Calculated properties

| Crystal | System | Functional | Remark | Effective electron correlation energy (U) [eV] |
|---|---|---|---|---|
| N_O in low-density a-InGaZnO₄ (5.24 g/cm³) | O site originally coordinated by Ga (1.82 Å), Zn (1.90 Å) and In (2.11 Å) | HSE06 (relaxed in HSE06) | a learned potential made the glass; not checked against measurements, and a related check on crystals missed; one site in one model; includes a lasting rearrangement of the glass | 0.68 |